compound	symmetry	functional	result
Ca$_2$Cu$_4$ZnGa$_3$	P$\bar{4}$m2	DFT-r2SCAN	imaginary part of the dielectric constant due to interband transitions at 3 eV 5.0; imaginary part of the dielectric constant due to interband transitions at 5 eV 6.0
BaIn$_6$Sn	P4/mmm	DFT-r2SCAN	imaginary part of the dielectric constant due to interband transitions at 0.5 eV 67; imaginary part of the dielectric constant due to interband transitions at 0.75 eV 32; imaginary part of the dielectric constant due to interband transitions at 1 eV 29; imaginary part of the dielectric constant due to interband transitions at 1.25 eV 24; imaginary part of the dielectric constant due to interband transitions at 1.5 eV 28; imaginary part of the dielectric constant due to interband transitions at 2 eV 28
Ba$_3$In$_2$Sn$_4$	C2/m	DFT-r2SCAN	imaginary part of the dielectric constant due to interband transitions at 0.5 eV 15; imaginary part of the dielectric constant due to interband transitions at 0.75 eV 17; imaginary part of the dielectric constant due to interband transitions at 1 eV 21; imaginary part of the dielectric constant due to interband transitions at 1.25 eV 21; imaginary part of the dielectric constant due to interband transitions at 1.5 eV 18; imaginary part of the dielectric constant due to interband transitions at 2 eV 22
Co$_3$Pt	I4/mmm	DFT-r2SCAN	imaginary part of the dielectric constant due to interband transitions at 3 eV 16; imaginary part of the dielectric constant due to interband transitions at 5 eV 6.7
Hf$_5$N$_4$	I4/m	DFT-r2SCAN	imaginary part of the dielectric constant due to interband transitions at 3 eV 8.8; imaginary part of the dielectric constant due to interband transitions at 5 eV 4.8
BiGaSbO$_6$	P$\bar{3}$1c	DFT-r2SCAN	imaginary part of the dielectric constant due to interband transitions at 0.5 eV 0.03; imaginary part of the dielectric constant due to interband transitions at 0.75 eV 0.01; imaginary part of the dielectric constant due to interband transitions at 1 eV 0.02; imaginary part of the dielectric constant due to interband transitions at 1.25 eV 0.65; imaginary part of the dielectric constant due to interband transitions at 1.5 eV 1.3; imaginary part of the dielectric constant due to interband transitions at 2 eV 2.4
ZnAl$_2$	Pnma	DFT-r2SCAN	imaginary part of the dielectric constant due to interband transitions at 0.5 eV 105; imaginary part of the dielectric constant due to interband transitions at 0.75 eV 37; imaginary part of the dielectric constant due to interband transitions at 1 eV 17; imaginary part of the dielectric constant due to interband transitions at 1.25 eV 11; imaginary part of the dielectric constant due to interband transitions at 1.5 eV 12; imaginary part of the dielectric constant due to interband transitions at 2 eV 42
Cu2Au3In	Cmmm	DFT-r2SCAN	imaginary part of the dielectric constant due to interband transitions at 3 eV 7.9; imaginary part of the dielectric constant due to interband transitions at 5 eV 4.9
Y4Ag3Au	P4/mmm	DFT-r2SCAN	imaginary part of the dielectric constant due to interband transitions at 0.5 eV 56; imaginary part of the dielectric constant due to interband transitions at 0.75 eV 52; imaginary part of the dielectric constant due to interband transitions at 1 eV 24; imaginary part of the dielectric constant due to interband transitions at 1.25 eV 10; imaginary part of the dielectric constant due to interband transitions at 1.5 eV 6.4; imaginary part of the dielectric constant due to interband transitions at 2 eV 5.6
Hf$_2$ZrNiCu$_2$Ga$_3$	Amm2	DFT-r2SCAN	imaginary part of the dielectric constant due to interband transitions at 0.5 eV 40; imaginary part of the dielectric constant due to interband transitions at 0.75 eV 39; imaginary part of the dielectric constant due to interband transitions at 1 eV 32; imaginary part of the dielectric constant due to interband transitions at 1.25 eV 26; imaginary part of the dielectric constant due to interband transitions at 1.5 eV 30; imaginary part of the dielectric constant due to interband transitions at 2 eV 21
HTeSe$_2$	C2/m	r2SCAN+rVV10	imaginary part of the dielectric constant due to interband transitions at 0.5 eV 20; imaginary part of the dielectric constant due to interband transitions at 0.75 eV 13; imaginary part of the dielectric constant due to interband transitions at 1 eV 6.0; imaginary part of the dielectric constant due to interband transitions at 1.25 eV 4.4; imaginary part of the dielectric constant due to interband transitions at 1.5 eV 5.6; imaginary part of the dielectric constant due to interband transitions at 2 eV 5.2
Sc3NiIr2	P4/mmm	DFT-r2SCAN	imaginary part of the dielectric constant due to interband transitions at 3 eV 7.9; imaginary part of the dielectric constant due to interband transitions at 5 eV 16
V5WMo2	Pbam	DFT-r2SCAN	imaginary part of the dielectric constant due to interband transitions at 3 eV 25; imaginary part of the dielectric constant due to interband transitions at 5 eV 14
BaRhIrZn	R3m	DFT-r2SCAN	imaginary part of the dielectric constant due to interband transitions at 0.5 eV 23; imaginary part of the dielectric constant due to interband transitions at 0.75 eV 22; imaginary part of the dielectric constant due to interband transitions at 1 eV 16; imaginary part of the dielectric constant due to interband transitions at 1.25 eV 16; imaginary part of the dielectric constant due to interband transitions at 1.5 eV 15; imaginary part of the dielectric constant due to interband transitions at 2 eV 15
Mg$_3$Rh$_3$CuGa$_2$	P$\bar{6}$2m	DFT-r2SCAN	imaginary part of the dielectric constant due to interband transitions at 0.5 eV 37; imaginary part of the dielectric constant due to interband transitions at 0.75 eV 32; imaginary part of the dielectric constant due to interband transitions at 1 eV 35; imaginary part of the dielectric constant due to interband transitions at 1.25 eV 23; imaginary part of the dielectric constant due to interband transitions at 1.5 eV 19; imaginary part of the dielectric constant due to interband transitions at 2 eV 14
Ba$_2$ZnIn$_3$Sn$_4$	P$\bar{4}$m2	DFT-r2SCAN	imaginary part of the dielectric constant due to interband transitions at 0.5 eV 53; imaginary part of the dielectric constant due to interband transitions at 0.75 eV 29; imaginary part of the dielectric constant due to interband transitions at 1 eV 20; imaginary part of the dielectric constant due to interband transitions at 1.25 eV 22; imaginary part of the dielectric constant due to interband transitions at 1.5 eV 20; imaginary part of the dielectric constant due to interband transitions at 2 eV 28
Pt$_2$RhAl	Fmmm	DFT-r2SCAN	imaginary part of the dielectric constant due to interband transitions at 0.5 eV 91; imaginary part of the dielectric constant due to interband transitions at 0.75 eV 78; imaginary part of the dielectric constant due to interband transitions at 1 eV 51; imaginary part of the dielectric constant due to interband transitions at 1.25 eV 39; imaginary part of the dielectric constant due to interband transitions at 1.5 eV 32; imaginary part of the dielectric constant due to interband transitions at 2 eV 28
Sc3MgIr8	P3m1	DFT-r2SCAN	imaginary part of the dielectric constant due to interband transitions at 0.5 eV 77; imaginary part of the dielectric constant due to interband transitions at 0.75 eV 65; imaginary part of the dielectric constant due to interband transitions at 1 eV 57; imaginary part of the dielectric constant due to interband transitions at 1.25 eV 52; imaginary part of the dielectric constant due to interband transitions at 1.5 eV 43; imaginary part of the dielectric constant due to interband transitions at 2 eV 38
ScMg$_{14}$Zn	P4/mmm	DFT-r2SCAN	imaginary part of the dielectric constant due to interband transitions at 0.5 eV 209; imaginary part of the dielectric constant due to interband transitions at 0.75 eV 116; imaginary part of the dielectric constant due to interband transitions at 1 eV 71; imaginary part of the dielectric constant due to interband transitions at 1.25 eV 48; imaginary part of the dielectric constant due to interband transitions at 1.5 eV 31; imaginary part of the dielectric constant due to interband transitions at 2 eV 14
Pd$_8$Zn$_2$Se	P4/mmm	DFT-r2SCAN	imaginary part of the dielectric constant due to interband transitions at 3 eV 9.8; imaginary part of the dielectric constant due to interband transitions at 5 eV 4.8
Zr$_2$TcPd	Fm$\bar{3}$m	DFT-r2SCAN	imaginary part of the dielectric constant due to interband transitions at 3 eV 16; imaginary part of the dielectric constant due to interband transitions at 5 eV 9.2
Mg$_4$HfNb$_3$N$_8$	R$\bar{3}$m	DFT-r2SCAN	imaginary part of the dielectric constant due to interband transitions at 3 eV 8.5; imaginary part of the dielectric constant due to interband transitions at 5 eV 3.5
Sc$_3$Co$_2$	P$\bar{3}$m1	DFT-r2SCAN	imaginary part of the dielectric constant due to interband transitions at 3 eV 15; imaginary part of the dielectric constant due to interband transitions at 5 eV 7.8
ScRuIrSi	F$\bar{4}$3m	DFT-r2SCAN	imaginary part of the dielectric constant due to interband transitions at 0.5 eV 11; imaginary part of the dielectric constant due to interband transitions at 0.75 eV 11; imaginary part of the dielectric constant due to interband transitions at 1 eV 11; imaginary part of the dielectric constant due to interband transitions at 1.25 eV 15; imaginary part of the dielectric constant due to interband transitions at 1.5 eV 26; imaginary part of the dielectric constant due to interband transitions at 2 eV 23
La$_2$Ag$_3$Al	Fmmm	DFT-r2SCAN	imaginary part of the dielectric constant due to interband transitions at 0.5 eV 81; imaginary part of the dielectric constant due to interband transitions at 0.75 eV 44; imaginary part of the dielectric constant due to interband transitions at 1 eV 35; imaginary part of the dielectric constant due to interband transitions at 1.25 eV 25; imaginary part of the dielectric constant due to interband transitions at 1.5 eV 22; imaginary part of the dielectric constant due to interband transitions at 2 eV 12
InGa$_2$	I4/mmm	DFT-r2SCAN	imaginary part of the dielectric constant due to interband transitions at 3 eV 4.5; imaginary part of the dielectric constant due to interband transitions at 5 eV 0.99
BaCu$_4$SbP$_2$	P4/mmm	DFT-r2SCAN	imaginary part of the dielectric constant due to interband transitions at 3 eV 7.5; imaginary part of the dielectric constant due to interband transitions at 5 eV 7.0
LaTiTaGe$_2$	I$\bar{4}$m2	DFT-r2SCAN	imaginary part of the dielectric constant due to interband transitions at 0.5 eV 28; imaginary part of the dielectric constant due to interband transitions at 0.75 eV 20; imaginary part of the dielectric constant due to interband transitions at 1 eV 17; imaginary part of the dielectric constant due to interband transitions at 1.25 eV 17; imaginary part of the dielectric constant due to interband transitions at 1.5 eV 21; imaginary part of the dielectric constant due to interband transitions at 2 eV 18
palladium diselenide	Pnnm	DFT-r2SCAN	imaginary part of the dielectric constant due to interband transitions at 0.5 eV 36; imaginary part of the dielectric constant due to interband transitions at 0.75 eV 28; imaginary part of the dielectric constant due to interband transitions at 1 eV 17; imaginary part of the dielectric constant due to interband transitions at 1.25 eV 13; imaginary part of the dielectric constant due to interband transitions at 1.5 eV 13; imaginary part of the dielectric constant due to interband transitions at 2 eV 14
TiPdZnAl	F$\bar{4}$3m	DFT-r2SCAN	imaginary part of the dielectric constant due to interband transitions at 3 eV 13; imaginary part of the dielectric constant due to interband transitions at 5 eV 12
Li$_6$Au$_5$Cd	Immm	DFT-r2SCAN	imaginary part of the dielectric constant due to interband transitions at 0.5 eV 55; imaginary part of the dielectric constant due to interband transitions at 0.75 eV 26; imaginary part of the dielectric constant due to interband transitions at 1 eV 21; imaginary part of the dielectric constant due to interband transitions at 1.25 eV 23; imaginary part of the dielectric constant due to interband transitions at 1.5 eV 28; imaginary part of the dielectric constant due to interband transitions at 2 eV 16
Ca$_3$ZnIn	Cmcm	DFT-r2SCAN	imaginary part of the dielectric constant due to interband transitions at 3 eV 5.7; imaginary part of the dielectric constant due to interband transitions at 5 eV 3.9